α-Al2O3 (space group R-3c), Ir on Al's site, charge +2, spin 1, about C1 symmetry, nucleus: O with 3 Al at 1.88 to 2.04 Å and 1 Ir at 1.95 Å, 1.95 Å from the atom with the most spin by r2SCAN on HSE06 geometries (remark: the sign means little, as η is near 1) -> eQV_zz/h at the ¹⁷O nucleus -5.16 MHz
zircon-type hafnium(IV) silicate, V_O-Ti_Hf associate, charge -2, spin 1, about Cs symmetry, nucleus: O with 1 Si at 1.58 Å and 1 Hf at 1.99 Å, 2.89 Å from the atom with the most spin by r2SCAN on HSE06 geometries -> eQV_zz/h at the ¹⁷O nucleus -3.43 MHz, N↑ − N↓ in the atom's Voronoi cell 0.013 electrons
monoclinic hafnium(IV) oxide, Cuᵢ-Sn_Hf associate, charge 0, spin 1/2, about C1 symmetry, nucleus: O with 2 Hf at 2.02 to 2.10 Å and 1 Sn at 2.15 Å, 2.15 Å from the atom with the most spin by r2SCAN on HSE06 geometries (remark: this charge is never the stable one) -> eQV_zz/h at the ¹⁷O nucleus 1.68 MHz, N↑ − N↓ in the atom's Voronoi cell 0.077 electrons
rock-salt magnesium monoxide, Li_Mg, charge +1, spin 1, about Cs symmetry, nucleus: O with 5 Mg at 2.12 to 2.23 Å and 1 Li at 2.31 Å, with the most spin, mean of 2 alike by r2SCAN on HSE06 geometries (remark: HSE06, which gave the structure, may spread the hole too far) -> eQV_zz/h at the ¹⁷O nucleus -7.63 MHz, N↑ − N↓ in the atom's Voronoi cell 0.438 electrons
ordered Hf₀.₅Zr₀.₅O₂ (space group Pc, monoclinic), Hᵢ-La_Hf associate, polar orthorhombic phase, Hf and Zr in alternate (001) planes, charge +1, spin 1/2, about C1 symmetry, nucleus: O with 1 O at 2.07 Å, 1 Hf at 2.09 Å, 1 Zr at 2.11 Å and 1 La at 2.31 Å, with the most spin by r2SCAN on HSE06 geometries (remark: a lower, rearranged state exists) -> eQV_zz/h at the ¹⁷O nucleus -7.89 MHz, N↑ − N↓ in the atom's Voronoi cell 0.483 electrons
monoclinic zirconium(IV) oxide (space group P2₁/c, monoclinic), Mo_Zr, charge 0, spin 1, about C1 symmetry, nucleus: O with 3 Zr at 2.17 to 2.27 Å, 1 Mo at 2.20 Å and 1 O at 2.50 Å, 2.2 Å from the atom with the most spin by r2SCAN on HSE06 geometries -> eQV_zz/h at the ¹⁷O nucleus -1.82 MHz, N↑ − N↓ in the atom's Voronoi cell 0.022 electrons
monoclinic gallium sesquioxide, Zn_Ga-N_O associate, charge +3, spin 1/2, on the Ga site with 4 O at a mean 1.84 Å and the O site with 3 Ga at a mean 1.91 Å, about Cs symmetry, nucleus: O with 1 N at 1.36 Å and 2 Ga at 1.97 to 2.25 Å, 1.36 Å from the atom with the most spin, mean of 2 alike by r2SCAN on HSE06 geometries -> eQV_zz/h at the ¹⁷O nucleus -11.5 MHz, N↑ − N↓ in the atom's Voronoi cell 0.116 electrons